Computed values

transition-state theory on r²SCAN+rVV10 run on amorphous phase of TiSi₂O₆, one triplet O2 molecule (remark: not checked against measurements; a learned potential made the glass; the search can miss sites where the gas takes an electron or reacts; uncertain by an order of magnitude or more; a real film may be far more permeable) finished: 5-cell median of log₁₀ permeability at 25 °C in the dilute limit, with permeability in mol·m/(m²·s·Pa) = -27.8, 5-cell median of log₁₀ permeability at 200 °C in the dilute limit, with permeability in mol·m/(m²·s·Pa) = -23.2, 5-cell median of log₁₀ permeability at 400 °C in the dilute limit, with permeability in mol·m/(m²·s·Pa) = -20.8, 5-cell median of log₁₀ permeability at 900 °C in the dilute limit, with permeability in mol·m/(m²·s·Pa) = -18.3
transition-state theory on r²SCAN+rVV10 run on amorphous GeS2, one Xe atom, at one cell's bottleneck, centred 2.39 Å from the nearest atom of the undisturbed glass, closest contact Xe to S 3.21 Å (remark: not checked against measurements; a learned potential made the glass; the top is approximate, as no saddle converged; uncertain by an order of magnitude or more; a real film may be far more permeable) finished: log10(P in mol/m/s/Pa) for the given cell, dilute-gas regime, 25 °C = -29.9, log10(P in mol/m/s/Pa) for the given cell, dilute-gas regime, 200 °C = -24.1, log10(P in mol/m/s/Pa) for the given cell, dilute-gas regime, 400 °C = -21.2
transition-state theory on r²SCAN+rVV10 run on borosilicate glass (BSG) with 4 B atoms per 15 Si atoms (Si₃₀B₈O₇₂ cell), one CO2 molecule (remark: not checked against measurements; the glass is a bond-switching model; may hold only below about 10^4 Pa; uncertain by an order of magnitude or more; a real film may be far more permeable) finished: 5-cell median of log₁₀ permeability at 25 °C in the dilute limit, with permeability in mol·m/(m²·s·Pa) = -28.9